r2SCAN predicts that NiTeO4 (P21/c) (temperature: 750) has a τ_4ph⁻¹/τ_tot⁻¹ for heat-carrying modes (r2SCAN-BTE, T = 750 K) of 9.6 % and a thermal-conductivity-weighted median phonon mean free path at 750 K from r2SCAN BTE calculations of 17.2 nm.